Simulation summary

Q: What does DFT (r2SCAN) give for AlAm3S6 (Cmc21)?
A: The ⟨V_Bader⟩(Al) is 5.3 Å3, the ⟨V_Bader⟩(Am) is 20.4 Å3 and the ⟨V_Bader⟩(S) is 29.2 Å3.

Q: What does DFT (r2SCAN) give for RhGa6 (C2/c)?
A: The ⟨V_Bader⟩(Rh) is 18.7 Å3 and the ⟨V_Bader⟩(Ga) is 15.9 Å3.

Q: What does r2SCAN+rVV10 give for Ba4SbPCl2 (P2/m)?
A: The ⟨V_Bader⟩(Ba) is 30.5 Å3, the ⟨V_Bader⟩(Sb) is 55.2 Å3, the ⟨V_Bader⟩(P) is 45.3 Å3 and the ⟨V_Bader⟩(Cl) is 36.9 Å3.

Q: What does r2SCAN+rVV10 give for Sb2SnTe3Y6 (No. 12)?
A: The ⟨V_Bader⟩(Y) is 17.1 Å3, the ⟨V_Bader⟩(Sn) is 42.0 Å3, the ⟨V_Bader⟩(Sb) is 41.8 Å3 and the ⟨V_Bader⟩(Te) is 41.8 Å3.

Task: estimate the r2SCAN+rVV10 result for BaF12Os2 (No. 2).
Answer: ⟨V_Bader⟩(Ba) 22.7 Å3, ⟨V_Bader⟩(Os) 10.3 Å3 and ⟨V_Bader⟩(F) 13.5 Å3

Task: estimate the r2SCAN+rVV10 result for AuInLa2Te5 (No. 36).
Answer: ⟨V_Bader⟩(La) 23.6 Å3, ⟨V_Bader⟩(Au) 26.1 Å3, ⟨V_Bader⟩(In) 21.7 Å3 and ⟨V_Bader⟩(Te) 38.5 Å3

Task: estimate the DFT (r2SCAN) result for AuBaPt2 (No. 166).
Answer: ⟨V_Bader⟩(Ba) 28.5 Å3, ⟨V_Bader⟩(Pt) 24.1 Å3 and ⟨V_Bader⟩(Au) 25.1 Å3

Q: What does DFT (r2SCAN) give for LaLiN4Th2 (No. 63)?
A: The ⟨V_Bader⟩(Li) is 2.9 Å3, the ⟨V_Bader⟩(La) is 21.1 Å3, the ⟨V_Bader⟩(Th) is 18.8 Å3 and the ⟨V_Bader⟩(N) is 16.8 Å3.

Task: estimate the DFT (r2SCAN) result for CaO4Se (No. 88).
Answer: ⟨V_Bader⟩(Ca) 11.8 Å3, ⟨V_Bader⟩(Se) 7.3 Å3 and ⟨V_Bader⟩(O) 13.8 Å3

Q: What does DFT (r2SCAN) give for Cu4Mn6O15S4Sr8 (No. 12)?
A: The ⟨V_Bader⟩(Sr) is 16.1 Å3, the ⟨V_Bader⟩(Cu) is 12.5 Å3, the ⟨V_Bader⟩(Mn) is 8.8 Å3, the ⟨V_Bader⟩(O) is 12.8 Å3 and the ⟨V_Bader⟩(S) is 23.0 Å3.

Task: estimate the DFT (r2SCAN) result for AgLa3Pd (No. 2).
Answer: ⟨V_Bader⟩(La) 27.7 Å3, ⟨V_Bader⟩(Pd) 29.4 Å3 and ⟨V_Bader⟩(Ag) 32.5 Å3

Q: What does DFT (r2SCAN) give for FLaMoO4 (No. 12)?
A: The ⟨V_Bader⟩(La) is 18.1 Å3, the ⟨V_Bader⟩(Mo) is 11.4 Å3, the ⟨V_Bader⟩(O) is 18.1 Å3 and the ⟨V_Bader⟩(F) is 17.7 Å3.

Q: What does r2SCAN+rVV10 give for Mo2S2Se2Te2W (No. 156)?
A: The ⟨V_Bader⟩(W) is 13.6 Å3, the ⟨V_Bader⟩(Mo) is 14.5 Å3, the ⟨V_Bader⟩(Te) is 29.1 Å3, the ⟨V_Bader⟩(Se) is 24.3 Å3 and the ⟨V_Bader⟩(S) is 23.8 Å3.

Task: estimate the DFT (r2SCAN) result for AlScTiZn (No. 119).
Answer: ⟨V_Bader⟩(Sc) 11.7 Å3, ⟨V_Bader⟩(Ti) 14.0 Å3, ⟨V_Bader⟩(Zn) 21.4 Å3 and ⟨V_Bader⟩(Al) 22.1 Å3

Q: What does DFT (r2SCAN) give for V2MoCo9 (R3m)?
A: The ⟨V_Bader⟩(V) is 9.1 Å3, the ⟨V_Bader⟩(Mo) is 12.5 Å3 and the ⟨V_Bader⟩(Co) is 11.2 Å3.

Task: estimate the r2SCAN+U result for Cl6In2LiNp (No. 12).
Answer: ⟨V_Bader⟩(Li) 3.8 Å3, ⟨V_Bader⟩(In) 32.4 Å3, ⟨V_Bader⟩(Np) 20.7 Å3 and ⟨V_Bader⟩(Cl) 32.2 Å3

Task: estimate the r2SCAN+U result for Ba2LuNpO6 (No. 225).
Answer: ⟨V_Bader⟩(Ba) 24.1 Å3, ⟨V_Bader⟩(Lu) 11.4 Å3, ⟨V_Bader⟩(Np) 14.4 Å3 and ⟨V_Bader⟩(O) 14.6 Å3

Q: What does DFT (r2SCAN) give for BPd6Y2 (No. 225)?
A: The ⟨V_Bader⟩(Y) is 13.6 Å3, the ⟨V_Bader⟩(Pd) is 18.6 Å3 and the ⟨V_Bader⟩(B) is 6.8 Å3.

Q: What does DFT (r2SCAN) give for CrGe6Mn6 (No. 191)?
A: The ⟨V_Bader⟩(Cr) is 12.7 Å3, the ⟨V_Bader⟩(Mn) is 11.3 Å3 and the ⟨V_Bader⟩(Ge) is 17.1 Å3.

Q: What does DFT (r2SCAN) give for Ba3O6Pt (No. 12)?
A: The ⟨V_Bader⟩(Ba) is 23.8 Å3, the ⟨V_Bader⟩(Pt) is 11.1 Å3 and the ⟨V_Bader⟩(O) is 14.4 Å3.

Task: estimate the DFT (r2SCAN) result for F2NiSn2Te2 (No. 115).
Answer: ⟨V_Bader⟩(Ni) 14.9 Å3, ⟨V_Bader⟩(Sn) 20.6 Å3, ⟨V_Bader⟩(Te) 32.7 Å3 and ⟨V_Bader⟩(F) 13.4 Å3

Task: estimate the DFT (r2SCAN) result for PdSc6Sn2 (No. 189).
Answer: ⟨V_Bader⟩(Sc) 14.3 Å3, ⟨V_Bader⟩(Pd) 38.0 Å3 and ⟨V_Bader⟩(Sn) 40.2 Å3

Task: estimate the DFT (r2SCAN) result for AgMg3Rh2 (No. 123).
Answer: ⟨V_Bader⟩(Mg) 5.4 Å3, ⟨V_Bader⟩(Rh) 26.0 Å3 and ⟨V_Bader⟩(Ag) 25.9 Å3

Task: estimate the DFT (r2SCAN) result for Co7W (No. 187).
Answer: ⟨V_Bader⟩(W) 13.4 Å3 and ⟨V_Bader⟩(Co) 10.7 Å3